amorphous HfO$_{2}$ surface bearing 6.7 OH groups per nm², reaction O-H* + HfCpCl3 → O-HfCl3* + CpH (HfCpCl3 = trichloro(cyclopentadienyl)hafnium) at a full inhibitor layer of aniline (bound by aniline + OH* → C6H6N* + H2O; 4.2 per nm²), less one molecule per cell,, 1.19 nm² cell by r2SCAN+rVV10 (remark: not checked against measurements; one patch of a glass that a learned potential made) => E$_{TS}$ − E(separated reactants) 0.67 eV, E$_{a}$ from the adsorbed state 1.46 eV, ΔE‡ shift of the TS level by the inhibitor (inhibited − uninhibited, best site on each) 1.91 eV, reaction energy with the products still adsorbed, referenced to the separated reactants 0.13 eV, reaction energy between isolated reactants and isolated products 0.56 eV